Calculated properties

We ran r²SCAN+rVV10 with HSE06 band edges on I4/m Nb5Se4(100) on F-43m ZnSe(110) (remark: this method failed a lab check: a barrier's change between two metals on one substrate) and found that its electron barrier height is 0.464 eV and its hole barrier height is 1.88 eV.

When cubic Co2MnSi(110) deposited on cubic LiBr(110), lattice match 2 is calculated with r²SCAN+rVV10 with HSE06 band edges (remark: this method failed a lab check: a barrier's change between two metals on one substrate), the electron barrier height is 2.73 eV and the hole barrier height is 3.41 eV.

When cubic TiN(100) deposited on hexagonal Li3P(0001) is calculated with r²SCAN+rVV10 with HSE06 band edges (remark: this method failed a lab check: a barrier's change between two metals on one substrate), the electron barrier height is -0.218 eV and the hole barrier height is 1.50 eV.

When a MoN/ZnTe(001) stack is calculated with r²SCAN with HSE06 band edges (remark: this method failed a lab check: a barrier's change between two contacts on one III–V crystal; this method failed a lab check: a barrier's change between two nitrides or other such compounds on Si or Ge), the electron barrier height is 1.30 eV and the hole barrier height is 0.660 eV.

We ran r²SCAN+rVV10 with HSE06 band edges on monolayer MoSSe (S side down) on HfN(100) (remark: this method failed a lab check: a barrier's change between two contacts, against spectra) and found that its electron barrier height is 0.371 eV and its hole barrier height is 1.58 eV.

When rhombohedral Bi(01-12) deposited on cubic BaZrO3(100) is calculated with r²SCAN+rVV10 with HSE06 band edges (remark: this method failed a lab check: a barrier's change between two metals on one substrate), the electron barrier height is 2.14 eV and the hole barrier height is 2.54 eV.

When Ta(110)/CaO(001) (rock salt structure) is calculated with r²SCAN+rVV10 with HSE06 band edges, the electron barrier height is 1.19 eV.

We ran r²SCAN+rVV10 with HSE06 band edges on rock-salt ThP(100) deposited on cubic Ge(100) (remark: this method failed a lab check: a barrier's change between two metals on one substrate) and found that its electron barrier height is 0.850 eV and its hole barrier height is -0.179 eV.

When Fm-3m Ag(100) on Pnma CaSnO3(010) is calculated with r²SCAN+rVV10 with HSE06 band edges (remark: this method failed a lab check: a barrier's change between two metals on one substrate), the electron barrier height is 1.21 eV and the hole barrier height is 3.00 eV.

We ran r²SCAN with HSE06 band edges on a Gd3Si5/Si(001) stack (remark: 4f levels left out) and found that its electron barrier height is 0.290 eV and its hole barrier height is 0.829 eV.

When fcc Cu(111) deposited on hexagonal BN(0001), lattice match 2 is calculated with r²SCAN+rVV10 with HSE06 band edges (remark: this method failed a lab check: a barrier's change between two metals on one substrate), the electron barrier height is 2.92 eV and the hole barrier height is 2.60 eV.

When Pm-3m VRh3(110) on P42/nmc ZrO2(100), fit 2 is calculated with r²SCAN+rVV10 with HSE06 band edges (remark: this method failed a lab check: a barrier's change between two metals on one substrate), the electron barrier height is 1.80 eV and the hole barrier height is 3.90 eV.